Calculated properties

PBEsol+DMFT predicts that Co2 La2 Mg1 (Cmmm) ([001] axis strained uniaxially by -2.4%) has a computed VBM–CBM gap of 0.0 eV.